Calculated properties

- tantalum in Im$\bar{3}$m, Cr$_{i}$ migration: r2SCAN QTAIM (Bader) net atomic charge of Cr at the saddle point -0.70 e, magnetic moment of Cr at the transition state 0 Bohr magnetons, saddle-point relaxation volume 18.1 Å³, d$_{min}$(Cr-Ta) at the TS 2.17 angstrom
- ruthenium monosilicide in Pm$\bar{3}$m, vacancy-mediated chromium diffusion, substitutional on the Ru site, paired with V_Ru: r2SCAN Q$_{Bader}$(Cr), lowest-energy state 0.33 e, μ(Cr) in the lowest-energy state 0 Bohr magnetons, defect-induced volume change upon relaxation, lowest-energy state -8.2 Å³, nearest chromium-silicon separation in the lowest-energy state 2.45 angstrom, nearest chromium-ruthenium separation in the lowest-energy state 2.94 angstrom
- Ti$_{2}$AlC in P6$_{3}$/mmc, titanium-site chromium: r2SCAN partial charge on chromium from Bader analysis 0.77 e, local magnetic moment on Cr 1.77 Bohr magnetons, relaxation volume ΔV$_{rel}$ -5.5 Å³, shortest chromium-carbon distance 2.04 angstrom